{"formula": "(112̄0) ZrAgAl surface", "sg": "P6₃/mmc, no. 194", "case": "film 9.1 angstroms in thickness", "xc": "r²SCAN+rVV10", "work function [eV]": 4.43}
{"formula": "(110) Ca₂RuRhO₆ surface", "sg": "C2/m, no. 12", "case": "film 5.9 angstroms in thickness", "xc": "WC", "work function [eV]": 4.65}
{"formula": "Ag3Zn3Al", "sg": "P63/m", "case": "(0001) surface, 8.9 Å film", "xc": "HSE06", "work function [eV]": 4.46}
{"formula": "Hf5CN4", "sg": "C2/m", "case": "(100) surface, 18.5 Å film", "xc": "PBEsol", "work function [eV]": 3.96}
{"formula": "VRu₃", "case": "(111) surface slab, thickness: approx. 9 Å", "xc": "MS-B86bl", "work function [eV]": 4.63}
{"formula": "SrMgAg", "case": "(100) film, about 8 Å thick (on the ordered crystal's own axes)", "xc": "PBEsol", "work function [eV]": 3.40}
{"formula": "(100) LaSc₂Ga₄ surface", "sg": "Immm, no. 71", "case": "film 8.1 angstroms in thickness", "xc": "vdW-DF-C09", "work function [eV]": 3.41}
{"formula": "(010) W₄Mo₂C₃ surface", "sg": "Cm, no. 8", "case": "film 18.0 angstroms in thickness", "xc": "PBEsol", "work function [eV]": 4.59}
{"formula": "(112̄0) ordered ScTe₀.₅Se₀.₅ surface", "sg": "P6̄m2, no. 187", "case": "film 7.7 angstroms in thickness", "xc": "PBEsol", "work function [eV]": 3.46}
{"formula": "Nb3Ru", "case": "(010) film, about 9 Å thick ({110} on the underlying cubic axes), with V for the outermost Nb", "xc": "SG4", "work function [eV]": 4.27}
{"formula": "Ti3Ga2N", "sg": "P4132", "case": "(001) surface, 5.1 Å film", "xc": "r²SCAN+rVV10", "work function [eV]": 3.74}
{"formula": "(110) Hf₂RuZn surface", "sg": "P4/mmm, no. 123", "case": "film 6.8 angstroms in thickness", "xc": "r2SCAN", "work function [eV]": 4.26}
{"formula": "Zr2SeTe3", "sg": "P-3m1", "case": "sheet, 1 layer", "xc": "LDA", "work function [eV]": 5.21}
{"formula": "SrPdAl₃", "case": "(100) surface slab, thickness: approx. 13 Å", "xc": "HISS", "work function [eV]": 3.90}
{"formula": "(0001) In₂Te₃ surface", "sg": "R3̄c, no. 167", "case": "film 13.3 angstroms in thickness", "xc": "HSE06", "remark": "doubtful", "work function [eV]": 5.88}
{"formula": "Ti2RuAl3", "sg": "P63/mmc", "case": "(10-10) surface, 4.4 Å film", "xc": "HSE06", "work function [eV]": 3.78}
{"formula": "YZrZn₂", "case": "(110) surface slab, ≈7-Å-thick layer with the outermost Y substituted by La, indices in the ordered crystal's lattice basis", "xc": "HSEsol", "work function [eV]": 3.19}
{"formula": "(010) Hf₂ZrCoCu₂Al₃ surface", "sg": "Amm2, no. 38", "case": "film 22.3 angstroms in thickness", "xc": "HSE06", "work function [eV]": 3.48}
{"formula": "(101̄0) PdNiGe surface", "sg": "P6̄2m, no. 189", "case": "film 21.5 angstroms in thickness", "xc": "r2SCAN", "work function [eV]": 4.65}
{"formula": "(001) PtCu₂ surface", "sg": "I4₁/amd, no. 141", "case": "film 5.6 angstroms in thickness", "xc": "r2SCAN", "work function [eV]": 5.30}
{"formula": "(100) ZrRhCuSi₂ surface", "sg": "I4̄m2, no. 119", "case": "film 7.5 angstroms in thickness", "xc": "r2SCAN", "work function [eV]": 4.45}
{"formula": "(110) FePt₄Pd₄ surface", "sg": "I4/mmm, no. 139", "case": "film 11.6 angstroms in thickness", "xc": "MS1", "work function [eV]": 5.09}
{"formula": "(001) NbNi₂ surface", "sg": "I4/mmm, no. 139", "case": "film 11.7 angstroms in thickness", "xc": "LDA", "work function [eV]": 5.36}
{"formula": "(110) PdNiSb surface", "sg": "F4̄3m, no. 216", "case": "film 8.3 angstroms in thickness", "xc": "LDA", "work function [eV]": 5.07}
{"formula": "TiMnFeCo", "sg": "F-43m", "case": "(110) surface, 4.0 Å film", "xc": "PBEsol", "remark": "doubtful", "work function [eV]": 4.37}
{"formula": "CaNbRh₂", "case": "(110) surface slab, slab thickness of about 9 Å, surface indexed in the ordered cell", "xc": "rev-vdW-DF2", "work function [eV]": 3.70}
{"formula": "Ti2TaZn6", "sg": "P6/mmm", "case": "(10-10) surface, 6.3 Å film", "xc": "HSEsol", "work function [eV]": 4.77}
{"formula": "Ni4Cu", "sg": "I4/m", "case": "(110) surface, 3.9 Å film", "xc": "HSE12s", "remark": "doubtful", "work function [eV]": 3.81}
{"formula": "ScPdIn2", "case": "(001) film, about 11 Å thick (on the ordered crystal's own axes), with Mg for the outermost In", "xc": "PBEsol", "work function [eV]": 3.41}
{"formula": "Hf₃Pd₂NiGaAl₂", "case": "(010) surface slab, ~12 Å thick ({10-10} of the parent hexagonal lattice), outermost Pd replaced by Au", "xc": "HSE06", "work function [eV]": 4.27}
{"formula": "(101̄1) Pt₂CuIn₄ surface", "sg": "R3̄m, no. 166", "case": "film 7.4 angstroms in thickness", "xc": "r2SCAN", "work function [eV]": 4.15}
{"formula": "TiCo3", "case": "(0001) film, about 8 Å thick, with Ta for the outermost Ti", "xc": "LDA", "work function [eV]": 5.03}